C3 Ti2 V1 (Immm) by DFT-PBEsol → mean density of states in a window of roughly ±0.4 eV centred on E_F 0.318 states/eV per atom, orientationally averaged unscreened plasma frequency 4.657 eV, directionally averaged resistivity–mean free path product 11.34 10⁻¹⁶ Ω m², ΔE_mix vs. Fm3̄m TiC and Fm3̄m VC -4.583 meV/atom
C3 Ge2 Pb1 (P3m1), B replacing Ge (site 2 of 2), 1 in every 8 substituted by DFT-PBEsol → mean density of states in a window of roughly ±0.4 eV centred on E_F 0.112 states/eV per atom
Hf1 N3 Ti2 (P2/m), S replacing N (site 4 of 4), 1 in every 12 substituted by r²SCAN+rVV10 → mean density of states in a window of roughly ±0.4 eV centred on E_F 0.395 states/eV per atom
SrPt2 (Fd-3m) by SCAN → mean density of states in a window of roughly ±0.4 eV centred on E_F 0.551 states/eV per atom
δ-MoN (P6₃mc), neutral N monovacancy (site 2 of 2), 32-atom host supercell by DFT (r2SCAN) → mean density of states in a window of roughly ±0.4 eV centred on E_F 0.390 states/eV per atom
cubic LuH₂, Y replacing Lu, 1 in every 8 substituted by DFT (r2SCAN) → mean density of states in a window of roughly ±0.4 eV centred on E_F 0.186 states/eV per atom
Fe2CoNi (Pmma) by DFT-PBEsol → mean density of states in a window of roughly ±0.4 eV centred on E_F 1.234 states/eV per atom, spin polarization around the Fermi energy -15.65 %, maximum site-projected spin moment 2.469 Bohr magnetons
NaAgSc2Se4 (P4/mmm) by DFT-PBE → mean density of states in a window of roughly ±0.4 eV centred on E_F 0.247 states/eV per atom
Ag2ZnSnO4 (P-3m1) by PW91 (remark: doubtful: the average over energy may be far from the value at the Fermi level itself, and can even change the other way) → mean density of states in a window of roughly ±0.4 eV centred on E_F 0.426 states/eV per atom
Al6N5P (P3m1) by PBE+D3(BJ) → mean density of states in a window of roughly ±0.4 eV centred on E_F 0.075 states/eV per atom
Ge2SbGaTe5 (P3m1), Pb substituting for Sb, 1 in 4 by optB88-vdW → mean density of states in a window of roughly ±0.4 eV centred on E_F 0.331 states/eV per atom
Al12 Mo1 (Im3̄) by DFT-PBEsol → mean density of states in a window of roughly ±0.4 eV centred on E_F 0.328 states/eV per atom